DFT results

At the LAK on r2SCAN geometries level, an In atom (bonded to 5 O; 3.85 Å from the defect) at an O vacancy (charge +2; the missing O was bonded to 2 In and 1 Ga; nearest metals In at 2.1 Å, Ga at 2.4 Å, In at 2.8 Å, In at 3.1 Å and In at 3.5 Å) in amorphous indium-gallium oxide (3:1 In:Ga) (remark: such values missed their lab check, which had only other elements; a learned potential made the glass; includes a lasting rearrangement of the glass) shows a quadrupole coupling constant C_Q of ¹¹⁵In of 232 MHz.